Computed values

MnCo3Fe2Ni2 [P-4m2] was studied in vdW-DF-cx (remark: not the ground state), where its magnetization M equals 1.3 μB per atom.